Computed values

We ran r2SCAN meta-GGA on an O atom (bonded to 1 Ga and 2 Zn; 3.97 Å from the defect) at an O vacancy (charge 0; the missing O was bonded to 1 In, 1 Ga and 1 Zn; nearest metals Zn at 1.6 Å, Ga at 1.9 Å, In at 1.9 Å, Ga at 2.6 Å and Ga at 3.0 Å) in non-crystalline InGaZnO<sub>4</sub> (remark: not checked against measurements; a learned potential made the glass; with the core hole its sign may differ) and found that its initial-state O 1s core-level shift (CLS) from the mean O binding energy in the defect-free film is -0.29 eV and its initial-state O 1s core-level binding energy shift relative to the same atom in the defect-free structure is -0.09 eV.